An O atom (bonded to 1 Ga and 2 Zn at 1.81 to 1.98 Å) in amorphous InGaZnO$_4$ with a low mass density of 5.24 g cm⁻³ (quenched sample no. 6, free of defects) was studied in r2SCAN with semicore states (remark: such values missed their lab check; a learned potential made the glass), where its quadrupole coupling C_Q of ¹⁷O equals 5.40 MHz.

Within PBEsol ΔSCF on r2SCAN+rVV10 geometries, a surface O atom (bonded to Si; accepting an H bond from N, accepting an H bond from O; 0.5 Å below the adsorbate-free surface's top heavy atom) beside reacted Hf(NEtMe)4 (turned into C12H34HfN4 (with H2 from the slab, on O)) on (101) face of alpha-cristobalite SiO$_2$ carrying 4.9 hydroxyls per square nanometre as single silanols (surface concentration Γ = 0.61 nm⁻²) (remark: its lab check passed, but had no case like this; other products may be lower) is found to have a core-level O 1s binding energy (from the vacuum level of the adsorbate-free surface, calibrated to one measured line) of 535.29 eV and a core-level O 1s binding-energy shift (relative to the substrate's own line) of -2.65 eV.

Within r2SCAN+rVV10//PBE0-D3(BJ), the gas-phase reaction Al(C2H5)3 → Al(C2H5) + CH3CH2CH2CH3 (remark: not checked against measurements) is found to have a reaction enthalpy at 298 K of 138.9 kJ/mol.

niobium hemicarbide in P$\bar{3}$m1, No. 164 was studied in RPBE + Boltzmann transport with electron-phonon scattering (remark: the same calculation in r2SCAN missed its lab check on Hall coefficients for a constant mean free path; the lattice has imaginary phonons at 295 K in one or more functionals), where its ordinary weak-field Hall coefficient at 295 K (negative if electron-like) (field along a) equals -32.7 ×10⁻¹⁰ m³/C, its ordinary weak-field Hall coefficient at 295 K (negative if electron-like) (field along c) equals -23.1 ×10⁻¹⁰ m³/C, its ordinary weak-field Hall coefficient at 295 K (negative if electron-like) (averaged over directions) equals -29.5 ×10⁻¹⁰ m³/C and its phonon-limited Hall mobility at 295 K (from the means over directions) equals 88 cm²/(V s).

An O atom (bonded to 2 In and 2 Zn at 1.94 to 2.15 Å) in amorphous In-Ga-Zn-O (In:Ga:Zn = 1:2:1) (quenched sample no. 1, free of defects) was studied in LAK on r2SCAN geometries (remark: such values missed their lab check; a learned potential made the glass; the sign means little, as η is near 1), where its quadrupole coupling C_Q of ¹⁷O equals 1.35 MHz.

Within CCSD(T)//PBE0-D3(BJ), the gas-phase reaction AlH2(NEt2) → AlH(NEt2) + H (remark: not checked against measurements) is found to have a bond dissociation enthalpy at 298 K of 360.6 kJ/mol.

Within ωB97M-V//r2SCAN+rVV10, the reaction SiMe3Cl → SiC3H9* + Cl* (SiMe3Cl = chlorotrimethylsilane) on amorphous Al2O3 with 7.2 OH per nm² (1.11 nm² cell) (remark: r2SCAN+rVV10 missed its lab check on barriers; one patch of a glass that a learned potential made; the slab has a lower form) is found to have an activation barrier (from the adsorbed state) of 0.75 eV and a transition-state energy (relative to the separated reactants) of 0.01 eV.

Within optB88-vdW//rev-vdW-DF2, the reaction 3 MoO2Br2(g) → Mo(s) + 2 MoOBr3(g) + 2 O2(g) (remark: this method missed its lab check, putting depositions too far uphill) is found to have an electronic reaction energy of 10.40 eV, a reaction free energy with each gas at 1 bar (200 °C) of 9.49 eV, a reaction free energy with each gas at 1 bar (300 °C) of 9.31 eV and a reaction free energy with each gas at 1 bar (400 °C) of 9.13 eV.

Within transition-state theory on rev-vdW-DF2//r2SCAN+rVV10, bis(ethylcyclopentadienyl)ruthenium adsorbed on a full inhibitor layer of (dimethylamino)trimethylsilane (bound by SiMe3(NMe2) + H* → SiC3H9* + C2H7N; 2.5 per nm²), less one molecule per cell, on disordered RuO$_2$ layer on Ru(0001), with 3.8 OH per nm² (a model of ruthenium's native oxide) (surface cell area 1.57 nm², p = 10 Pa) (remark: not checked against measurements; its electronic state is in doubt; one patch of a glass that a learned potential made; with estimated vibrations) is found to have a log10 of the equilibrium fractional coverage by the intact molecule, ignoring reactions (250 °C) of -7.9.

Cd at an interstitial site (Cd$_{i}$) in elemental silicon (μ$_{tot}$(q = +1) = 1 μB, μ$_{tot}$(q = 0) = 0 μB, q = +1 in a metastable atomic configuration) was studied in hybrid DFT (HSE06) (remark: one charge is never the lowest (negative U)), where its transition level above valence band (+1/0) equals 0.04 eV and its transition level below conduction band (+1/0) equals 1.10 eV.

Within ωB97M-V//ωB97X-D3(BJ), the gas-phase ion-pair formation e⁻ + IrH(PF3)2 → IrH(PF3)⁺ + PF3⁻ + e⁻ (remark: not checked against measurements) is found to have a thermochemical threshold energy at 0 K of 10.14 eV.

The reaction Cl* + H* → HCl(g) (recombinative desorption) at two neighbouring rebonded atoms at a step's foot (Si-Cl and Ge-H) on Si(001)-(2×1) with SB steps having rebonded edges and Cl passivation away from the reaction site (4.73 nm² supercell) was studied in transition-state theory on r2SCAN+rVV10 (remark: this method missed its lab check on barriers; the products lie above the transition state; the saddle may be that of another motion), where its log10 of the rate constant of crossing the barrier in s⁻¹ (400 °C) equals -3.9, its log10 of the rate constant of crossing the barrier in s⁻¹ (600 °C) equals 0.3, its log10 of the rate constant of crossing the barrier in s⁻¹ (800 °C) equals 2.9 and its log10 of the rate constant of crossing the barrier in s⁻¹ (1000 °C) equals 4.7.

Within rev-vdW-DF2, the reaction Rh(C2H4)2Cp(g) + AlI3(g) + 1/2 H2(g) → RhAl(s) + CpH(g) + 2 C2H4(g) + 3/2 I2(g) (remark: this method missed its lab check, putting depositions too far uphill) is found to have an electronic reaction energy of 0.91 eV, a reaction free energy with each gas at 1 bar (200 °C) of -0.50 eV, a reaction free energy with each gas at 1 bar (300 °C) of -0.78 eV and a reaction free energy with each gas at 1 bar (400 °C) of -1.06 eV.

Within PBEsol ΔSCF on HSE06 geometries, a Si atom (bonded to 1 F at 1.58 Å and 3 O at 1.60 to 1.62 Å; bonded to the added F; 3.2 Å into the amorphous SiO2 from the interface) at a Si dangling bond (backed by three O) with added F (charge 0; 2.9 Å into the amorphous SiO2 from the interface) in a stack of SiO$_2$-on-silicon system with (001) substrate orientation (remark: atoms' shifts narrowly missed their lab check; one small model of the interface; the frozen core made Si's shifts 12% too large in test molecules) is found to have a core-level Si 2p binding-energy shift (relative to the same atom without the defect) of 0.97 eV, an initial-state part of the Si 2p shift (relative to the same atom without the defect) of 0.80 eV and a final-state (screening) part of the Si 2p shift (relative to the same atom without the defect) of 0.17 eV.

Cu on Ga's site in beta-Ga2O3 in C2/m (on the Ga site with 6 O neighbours at a mean 2.00 Å, net spin 2 μB at charge 0 and 1 μB at charge -1) was studied in DD-r2SCAN, where its mass-weighted displacement ΔQ between the charge states (0/-1) equals 1.81 amu^½ Å and its largest displacement of an atom between the charge states (0/-1) equals 0.17 Å.

Within r2SCAN+rVV10, the reaction C6H4N3* + H2 → benzotriazole + H* at a full inhibitor layer of benzotriazole (bound by benzotriazole + NH2* → C6H4N3* + NH3; 3.4 per nm²) on NH$_2$/NH-terminated amorphous Si$_3$N$_4$ (4.3 NH$_2$/nm², 4.3 NH/nm²) (surface cell area 1.16 nm²) (remark: one patch of a glass that a learned potential made; the slab has a lower form) is found to have a Bader charge of the reacting Si atom at the transition state of 3.11 e.